Calculations on C10H14CuN2O7S2 in P-1, No. 2 with r2SCAN+rVV10 yield a calculated E_g (direct) of 1.84 eV. Calculations on Cs2RbCoH6 in Fm-3m, No. 225 with HSE yield a calculated E_g (direct) of 4.27 eV and a calculated energy gap including spin-orbit interaction of 4.18 eV. Calculations on CuAuCl4 in C2/c, No. 15 with HSE yield a calculated E_g (direct) of 1.51 eV, a calculated energy gap including spin-orbit interaction of 1.52 eV and a calculated direct gap E_g,dir with spin-orbit coupling included of 1.55 eV. With r2SCAN+rVV10, we obtain for C15H20O2 in Cc, No. 9 a calculated E_g (direct) of 3.95 eV. With r2SCAN+rVV10, we obtain for Cs2TbYS4 in P-3m1, No. 164 (remark: 4f levels left out) a calculated E_g (direct) of 3.10 eV. With r2SCAN+U, we obtain for Li2Al2CrSbO8 in Cm a calculated E_g (direct) of 3.24 eV and a calculated energy gap including spin-orbit interaction of 3.05 eV. Calculations on K2EuNb5O15 in Pbam with HSE yield a calculated E_g (direct) of 2.64 eV. With HSE, we obtain for Sc2NpO6 in P42/mnm, No. 136 a calculated E_g (direct) of 3.73 eV.